Simulation summary

cubic lithium antimonide was studied in r2SCAN, where its calculated density equals 3.38 g/cm3, its E_hull (compound itself excluded from the hull) equals 10 meV/atom and its cohesion energy equals 2.55 eV per atom. In the lab, it shows a density of 3.29 g/cm³ (β).